Calculated properties

the reaction H2O* + Cl* → HCl* + OH* on Al-terminated RuAl(100) was studied in harmonic transition-state theory on optB88-vdW//rev-vdW-DF2 (remark: the same calculation in rev-vdW-DF2 missed its lab check on barriers), where its log10 of the backward rate constant in site⁻¹ s⁻¹ at 300 °C and unit coverages equals 12.5.
The etch step (*O)2SiF2 + HF(g) + iPrOH(g) → (*O)SiF3 + *OH + CH3(CH(CH3)(OH))(g) (HF breaking the Si-O back bond, with iPrOH as the proton's relay; once the site has reacted with 1 HF) on amorphous SiO2 with a surface OH concentration of 4.1 × 10¹⁴ cm⁻² (site: Si, initial bonds: F 1.57 Å, F 1.58 Å, O 1.60 Å, O 1.61 Å, bond broken: 1.61 Å, cell area: 1.45 nm²) was studied in r²SCAN+rVV10 (remark: one patch of a glass that a learned potential made; one site of one small amorphous model; the surface is metastable, as it has a lower form), where its product Si-F bond length (new bond) equals 1.57 Å and its product O-H bond length (new bond) equals 0.97 Å.